Simulation summary

DFT (PBE) predicts that trigonal Rb3GdV2O8 [P-3m1] has a ΔE_f of -2.6 eV/atom.

DFT (PBE) predicts that hexagonal ScCuGe [P6_3mc] has a V/N of 17 A^3/atom.

r2SCAN meta-GGA predicts that tetragonal LaGdCuO4 [I4mm] has a net magnetic moment μ of 0.0 μB/atom.

r2SCAN meta-GGA predicts that monoclinic Na2ScSbS4 [P2/m] has a net magnetic moment μ of 0.0 μB/atom.